Simulation summary

## trigonal Dy2O2(O2) (space group P-3m1), (01-11) surface plane
r2SCAN meta-GGA results
γ_surf: 0.4 J m-2

## Nb6Ni16Ge3As4 (space group R-3m), (10-11) surface, no spin
r2SCAN meta-GGA results
γ_surf: 1.7 J m-2

## Ba16HfOsW6O40 (space group P1), (001) surface
r2SCAN meta-GGA results
γ_surf: 0.5 J m-2

## cubic Ag3AlO4 (2 1 0) surface (space group P-43n)
r2SCAN meta-GGA results
γ_surf: 0.8 J m-2

## rhombohedral PbGd12In3O24 (11-20) surface (space group R-3)
r2SCAN meta-GGA results
γ_surf: 1.2 J m-2

## hexagonal BeSe (beryllium selenide) (space group P63mc), (10-10) surface plane
r²SCAN+rVV10 results
γ_surf: 0.7 J m-2

## Zn3SnPN5 (space group P21), (101) surface
r²SCAN+rVV10 results
remark: may be polar
γ_surf: 1.7 J m-2

## trigonal Hf3TaWSi3N (10-10) surface (space group P-31m)
DFT (PBEsol) results
γ_surf: 2.4 J m-2

## monoclinic Mo2Se3S4 (1 1 -2) surface (space group C2)
r²SCAN+rVV10 results
remark: may be polar
γ_surf: 0.7 J m-2

## Ba2ZnTaO6 (space group Fm-3m), (111) surface
r2SCAN meta-GGA results
γ_surf: 0.9 J m-2

## Cu3Be8Zn (space group R3m), (01-12) surface
r2SCAN meta-GGA results
γ_surf: 2.2 J m-2

## tetragonal MgBeS2 (1 1 0) surface (space group I-42d)
r2SCAN meta-GGA results
γ_surf: 0.6 J m-2

## hexagonal InAlTe2 (11-20) surface (space group P63mc)
r2SCAN meta-GGA results
γ_surf: 0.5 J m-2

## cubic LiWIn26P26 (1 1 0) surface (space group F-43m)
r²SCAN+rVV10 results
remark: may be polar
γ_surf: 0.8 J m-2

## Lu27In7ZrN35 (space group P3), (10-12) surface
r2SCAN meta-GGA results
γ_surf: 1.8 J m-2

## trigonal Na4Sn3GeP4 (0001) surface (space group P3m1)
r²SCAN+rVV10 results
remark: may be polar
γ_surf: 0.6 J m-2